Simulation summary

BBi$_3$O$_9$Te in P6$_3$ by r2SCAN0 -> calculated direct band gap 5.24 eV